First-principles data

1. beta-tellurium dioxide, Al-for-Te substitution (Al_Te): HSE06 (remark: further charges may be stable) transition level above valence band (0/-1) 0.66 eV, transition level below conduction band (0/-1) 2.63 eV
2. Ti5Se2Te2 [I4/m, #87], random mixed crystal: r2SCAN mean sizes of spin moments in atomic spheres (Ti) 0.75 μB
3. orthorhombic tin monoxide (SnO) [Pmn2_1, #31], O vacancy defect (Vac_O): DD-RSH-CAM (remark: further charges may be stable) transition level above valence band (+2/+1) 0.75 eV, transition level below conduction band (+2/+1) 1.66 eV, transition level above valence band (+1/0) 0.99 eV, transition level below conduction band (+1/0) 1.42 eV
4. rhombohedral ZnInPS [R3m, #160]: r2SCAN with HSE06 band edges p type limit above valence band 0.26 eV, n type limit below conduction band 0.21 eV